First-principles data

| Compound | Symmetry | System | Method | Result |
|---|---|---|---|---|
| Al3Ir4Mg | P4/mmm, no. 123 | NM calculation | r²SCAN | formation energy -0.9 eV atom⁻¹ |
| CdI2-type GeI2 | P-3m1 | - | r2SCAN, averaged at 300 K | average hole effective mass 1.13 m_0 |